{"formula": "bixbyite indium oxide", "sg": "No. 206", "case": "Y dopant on an In site (Y_{In}), C2-symmetric In site, charge +2, no free-carrier scattering, 1e20 defects/cm³", "xc": "PBEsol (partly with r2SCAN force constants) + T-matrix and Boltzmann transport", "remark": "the same calculation in r2SCAN missed its lab check on dopants that give free carriers; the defect's scattering is probably a little low", "κ_lat(200 K) [W m-1 K-1]": 16.6, "κ_lat(400 K) [W m-1 K-1]": 8.12, "κ_lat(600 K) [W m-1 K-1]": 5.61}
{"formula": "amorphous HfO2 on amorphous SiO2", "case": "O atom (bonded to 1 H at 0.97 Å and 3 Hf at 2.27 to 2.39 Å; bonded to the added H; 2.3 Å into the amorphous HfO2 from the interface) at an O vacancy with added 2 H (charge +4; 0.3 Å into the amorphous HfO2 from the interface) in a stack", "xc": "PBEsol ΔSCF on HSE06 geometries", "remark": "atoms' shifts narrowly missed their lab check; one small model of the interface; includes a wider rearrangement of the stack; an unsure alignment; the passivant doesn't stay bonded at the defect", "XPS binding-energy shift of O 1s from the same atom's defect-free value [eV]": 2.54, "O 1s initial-state shift referenced to the same atom without the defect [eV]": 1.90, "core-hole screening contribution to the O 1s shift with respect to the same atom in the absence of the defect [eV]": 0.64}
{"formula": "one adsorbed Al atom at an A-type step (square microfacet) of Al(111) with an alternating Al–Ti step edge", "xc": "transition-state theory on RPBE with PBEsol's prefactor", "remark": "the same calculation in r2SCAN+rVV10 missed its lab check on barriers; probably depends on the cell's size; the slab's magnetism may be an artefact; the added element's arrangement is assumed", "hop-over (roll-over) step-descent rate per path at 25 °C [s⁻¹]": 65000, "hop-over (roll-over) step-descent rate per path at 100 °C [s⁻¹]": 2.5e+06, "hop-over (roll-over) step-descent rate per path at 250 °C [s⁻¹]": 1.6e+08, "hop-over (roll-over) step-descent rate per path at 400 °C [s⁻¹]": 1.6e+09}
{"formula": "InGaZnO₄ (amorphous, surface OH: 6.9 nm⁻²)", "case": "band of the antisymmetric deformation of CH3 bonded to Sn (6 modes per cell) at the reacting site before the step O-SnMe3* + H2O → O-SnMe2(OH)* + CH4 (earlier: SnMe4 binds at O-H and loses Me as CH4), 1.2 nm² cell", "xc": "r2SCAN+rVV10", "remark": "such values missed their lab check in r2SCAN+rVV10; one small patch, and a learned potential made the glass", "harmonic band position averaged over modes with intensities as weights [cm^-1]": 1439, "harmonic frequency with H replaced by D [cm^-1]": 1040}
{"formula": "wurtzite Al0.75Sc0.25N with O on 6.25% of the anion sites and compensating vacancies on 2.08% of the cation sites", "case": "(0001) film at -1% biaxial strain, one quasi-random Al35Sc12N45O3 cell, uniform polarization reversal through the layered hexagonal structure", "xc": "r2SCAN+rVV10", "V_TS per cation [Å^3]": 19.89, "c/a ratio at the saddle point": 1.416, "computed energy band gap (at the transition state) [eV]": 2.27}
{"formula": "the reaction WOF4* + H* → WOF3* + HF* on Si-terminated tetragonal WSi2(112) precovered with 7.2 H per nm²", "case": "1.24 nm² cell", "xc": "rev-vdW-DF2", "remark": "this method missed its lab check on clean surfaces' barriers; the layer rearranges into a higher form than its reference, and a lower one may exist", "reaction barrier referenced to the separately adsorbed reactants [eV]": 1.41}
{"formula": "amorphous In-Ga-Zn oxide (In:Ga:Zn = 1:1:2)", "case": "O atom (bonded to 1 Ga and 2 Zn; 3.23 Å from the defect) at an O vacancy holding one H (charge -1; as H on metal; the missing O was bonded to 1 Ga and 2 Zn; nearest metals Zn at 1.6 Å, Ga at 1.7 Å, Zn at 2.1 Å, Zn at 3.2 Å and Ga at 3.3 Å)", "xc": "r2SCAN meta-GGA", "remark": "such values missed their lab check; a learned potential made the glass; it may ionize in a larger cell; metals trap two of the electrons, and in HSE06 such forms are almost never as stable as charge +1", "¹⁷O NMR quadrupolar coupling parameter C_Q [MHz]": 4.72, "asymmetry parameter η of the electric field gradient tensor": 0.67}
{"formula": "H₃PO₄ cleavage of the Si-O bond of SiH(CH₃)₂-OSiH₃, a cluster model of a silylated oxide or low-k film, in water", "case": "3 further explicit waters, etchant at 1 mol/L, direct path with no adduct", "xc": "LC-ωPBE-D3(BJ)/SMD//B3LYP-D4", "remark": "this method missed its lab check", "G_rel of the reactant complex (RC) at 25 °C, with the infinitely separated reactants set to zero [kJ/mol]": 22.5, "free-energy barrier from the separated reactants for forming one Si–O bond and cleaving another Si–O bond with 2 hydrogen transfers at 25 °C [kJ/mol]": 86.6, "G(product complex) − G(separated reactants) at 25 °C [kJ/mol]": 19.7}